DFT results

We ran r2SCAN on Lu3ScB8 [P6/mmm] (+2% biaxial strain in the (11-20) plane) and found that its mean atomic volume is 11.2 A^3/atom.
When the barium zinc lanthanum oxide BaZnLa2O5 [Immm] is calculated with vdW-DF-cx, the calculated lowest direct band-gap energy E_dir is 2.859 eV.